Relaxed structures from a DFT study of the aqueous oxidation of the Si-Si bond of SiH(NH2)2-SiH3 (a cluster model of silicon-rich nitride) by H2O2; 3 further explicit waters, multistep oxidation

They can include metastable forms and fragments. Learned potentials proposed many of the starting structures.

The reactants' complex (16 H, 2 N, 5 O and 2 Si atoms, singlet), relaxed in B3LYP-D4 in a continuum of water:
25
pbc="F F F"
N -0.768 0.473 0.662
Si -0.615 -1.119 1.361
N 0.145 -2.135 0.166
Si -2.778 -1.812 1.973
O -1.17 0.305 -2.063
O 0.046 0.941 -2.515
O 0.754 3.08 -0.901
O 2.682 1.477 0.248
O 1.919 -0.602 -1.433
H 0.094 1.019 0.6
H -1.493 1.073 1.06
H 0.306 -1.165 2.528
H -0.442 -2.45 -0.609
H 0.651 -2.943 0.534
H -2.718 -3.163 2.594
H -3.409 -0.88 2.946
H -3.655 -1.894 0.772
H -1.103 0.379 -1.06
H 0.769 0.315 -2.195
H 0.429 2.39 -1.529
H 1.068 3.805 -1.462
H 3.571 1.844 0.133
H 2.069 2.15 -0.138
H 2.289 0.083 -0.828
H 1.357 -1.172 -0.845

The products' complex (16 H, 2 N, 5 O and 2 Si atoms, singlet), relaxed in B3LYP-D4 in a continuum of water:
25
pbc="F F F"
N 0.037 -2.445 0.143
Si 0.446 -0.587 0.792
N 0.999 1.175 1.61
Si 2.595 -0.12 -1.446
O 1.871 -0.623 -0.067
O -2.573 -1.18 -1.455
O -2.487 1.537 1.639
O -0.879 0.041 0.148
O -0.545 2.141 -1.462
H 0.77 -3.115 0.394
H -0.838 -2.796 0.546
H 0.528 -1.158 2.156
H 1.897 1.122 2.1
H 0.304 1.492 2.292
H 1.738 -0.406 -2.624
H 3.88 -0.845 -1.585
H 2.865 1.339 -1.394
H 1.083 1.922 0.913
H -0.072 -2.491 -0.875
H -3.263 0.993 1.836
H -1.894 0.95 1.085
H -1.921 -0.714 -0.848
H -0.967 2.886 -1.011
H -0.676 1.365 -0.845
H -2.901 -0.485 -2.043

An intermediate (16 H, 2 N, 5 O and 2 Si atoms, singlet), relaxed in B3LYP-D4 in a continuum of water:
25
pbc="F F F"
N 0.459 -1.092 -0.361
Si -0.596 0.309 -0.492
N 1.045 1.4 -1.056
Si -1.665 0.787 -2.539
O -2.418 -1.705 -0.414
O -2 -0.511 0.305
O 1.532 -0.968 2.179
O 2.836 1.33 1.336
O -1.243 -1.302 2.891
H -0.026 -1.99 -0.365
H 1.249 -1.153 -1.003
H -0.698 1.277 0.635
H 1.731 1.414 -0.28
H 0.794 2.377 -1.238
H -3.101 0.397 -2.567
H -1.6 2.247 -2.844
H -0.991 0.092 -3.673
H 1.536 1.063 -1.891
H -0.271 -1.226 2.808
H 2.109 -1.73 2.341
H 2.422 0.532 1.743
H 2.604 2.061 1.928
H -3.325 -1.474 -0.681
H 1.186 -1.086 1.242
H -1.567 -1.049 1.997

An intermediate (16 H, 2 N, 5 O and 2 Si atoms, singlet), relaxed in B3LYP-D4 in a continuum of water:
25
pbc="F F F"
N 2.01 -0.606 0.056
Si 0.381 0.573 -0.646
N 0.054 0.91 1.054
Si 1.955 1.879 -1.826
O -1.808 -0.666 2.268
O -2.05 -1.707 1.297
O 0.457 -2.899 1.154
O -1.089 1.441 -1.128
O -3.172 -0.217 -0.612
H 2.535 -1.009 -0.725
H 2.693 -0.141 0.663
H -0.022 -0.729 -1.24
H -1.081 -0.113 1.823
H -0.445 1.789 1.196
H 2.958 1.045 -2.551
H 2.725 2.735 -0.875
H 1.334 2.791 -2.828
H 0.846 0.887 1.695
H 1.611 -1.402 0.58
H 0.604 -3.179 2.07
H -0.445 -2.503 1.157
H -1.165 1.586 -2.083
H -2.46 0.453 -0.804
H -3.913 0.294 -0.253
H -2.513 -1.213 0.557

An intermediate (16 H, 2 N, 5 O and 2 Si atoms, singlet), relaxed in B3LYP-D4 in a continuum of water:
25
pbc="F F F"
N 2.002 -0.706 0.123
Si 0.566 0.44 -0.543
N 0.102 0.897 1.073
Si 1.878 1.902 -1.84
O -1.744 -0.847 2.309
O -1.995 -1.759 1.188
O 0.356 -2.86 1.039
O -1.13 1.432 -1.127
O -3.011 -0.153 -0.465
H 2.567 -1.092 -0.641
H 2.657 -0.269 0.781
H -0.029 -0.734 -1.214
H -1.083 -0.219 1.913
H -0.43 1.763 1.154
H 3.268 1.396 -2.005
H 1.944 3.231 -1.175
H 1.289 2.096 -3.193
H 0.839 0.899 1.778
H 1.552 -1.52 0.598
H 0.499 -3.272 1.903
H -0.581 -2.457 1.085
H -1.209 1.557 -2.087
H -1.944 0.847 -0.86
H -3.753 0.274 -0.011
H -2.608 -0.847 0.218

An intermediate (16 H, 2 N, 5 O and 2 Si atoms, singlet), relaxed in B3LYP-D4 in a continuum of water:
25
pbc="F F F"
N 0.981 1.423 -0.667
Si 0.165 -0.366 -1.245
N -0.567 -2.13 -2.059
Si -1.964 0.637 -1.492
O -0.145 1.866 2.099
O 0.951 1.643 3.014
O 2.409 -0.136 1.65
O 0.556 -1.103 0.134
O -1.222 -0.572 1.97
H 0.608 1.734 0.243
H 1.994 1.325 -0.551
H 1.073 -0.321 -2.424
H 0.193 -2.817 -2.097
H -1.31 -2.552 -1.492
H -3.062 -0.333 -1.22
H -2.149 1.796 -0.575
H -2.171 1.144 -2.881
H -0.929 -2.04 -3.014
H 0.839 2.18 -1.342
H 1.701 -0.558 1.046
H 2.721 -0.848 2.226
H -0.536 -0.863 1.281
H -0.634 0.991 2.122
H -1.04 -1.101 2.761
H 1.538 0.999 2.513

An intermediate (16 H, 2 N, 5 O and 2 Si atoms, singlet), relaxed in B3LYP-D4 in a continuum of water:
25
pbc="F F F"
N 1.681 1.057 1.44
Si 0.64 -0.029 -0.041
N 2.292 -1.216 -0.009
Si -0.388 -1.325 1.717
O -0.801 2.283 -0.616
O -0.784 1.067 0.198
O -1.221 0.879 -2.943
O -0.003 -0.971 -1.399
O -3.363 0.224 -0.166
H 1.1 1.858 1.702
H 1.915 0.568 2.31
H 1.338 0.891 -0.987
H 2.068 -2.137 -0.398
H 3.03 -0.823 -0.603
H -0.77 -0.527 2.921
H 0.519 -2.398 2.237
H -1.63 -2.04 1.29
H 2.709 -1.379 0.912
H 2.558 1.44 1.073
H -2.161 0.654 -3.017
H -0.81 0.11 -2.46
H -0.657 -1.647 -1.171
H -1.008 1.922 -1.517
H -3.825 1.029 -0.443
H -2.426 0.51 -0.031

An intermediate (16 H, 2 N, 5 O and 2 Si atoms, singlet), relaxed in B3LYP-D4 in a continuum of water:
25
pbc="F F F"
N 1.236 1.569 -1.227
Si 0.249 -0.171 -1.486
N -0.586 -1.983 -1.838
Si -1.836 0.933 -1.478
O 0.851 1.917 1.623
O 1.681 0.719 1.758
O 0.611 -0.571 3.786
O 0.846 -0.782 -0.075
O -0.864 -1.939 1.819
H 1.048 1.989 -0.3
H 2.249 1.414 -1.277
H 0.972 -0.333 -2.771
H 0.14 -2.707 -1.875
H -1.252 -2.279 -1.116
H -2.979 -0.018 -1.427
H -1.925 1.832 -0.294
H -1.995 1.779 -2.694
H -1.081 -2.022 -2.735
H 1.017 2.266 -1.945
H 1.233 -0.138 0.665
H 1.054 -0.039 3.049
H -0.307 -1.604 1.082
H -0.048 1.598 1.819
H -0.459 -1.51 2.605
H 0.148 0.082 4.331
